DFT results

Cu2BeGeS4 [I-4] was studied in AFQMC on cohesion (with the RPA's size correction), where its atomisation energy per atom calculated with AFQMC equals 4.029 eV atom⁻¹ and its fraction of the cohesive energy due to electron correlation equals 44 %.